Simulation summary

rhombohedral ordered Ni₃Si₀.₅Ge₀.₅ (space group R3̄m), +1.5% uniaxial strain along [0001], other dimensions held by DFT-r2SCAN -> theoretical E_gap 0.0 eV
tetragonal rubidium cadmium lead telluride (Rb₂CdPbTe₄) (space group P4/nbm) by DFT-HSE06 -> theoretical E_gap 0.6 eV
rhombohedral potassium iridium selenide (KIrSe₂) (space group R3̄m), on the lattice of KIrS2 by GW (G₀W₀@HSE06) -> theoretical E_gap 2.2 eV
tetragonal potassium manganese bromide (K₂MnBr₄) (space group I4/mmm), on the lattice of Rb2MnBr4 by PBEsol+SOC -> theoretical E_gap 1.1 eV
alpha-yttrium fluorosulfide (space group P4/nmm) by DFT-HSE06 -> theoretical E_gap 2.2 eV
monoclinic In₃AsS₃ (space group Cm), -2.25% biaxial strain in the (010) plane by DFT-r2SCAN -> theoretical E_gap 0.9 eV
orthorhombic barium yttrium sodium selenide (BaYNaSe₃) (space group Cmcm), on the lattice of BaYAgSe3 by GW (G₀W₀@r2SCAN) -> theoretical E_gap 2.8 eV
tetragonal RaCr₂Bi₂ intermetallic (space group I4/mmm), +2% biaxial strain in the (110) plane, other dimensions held by DFT-HSE06 -> theoretical E_gap 0.0 eV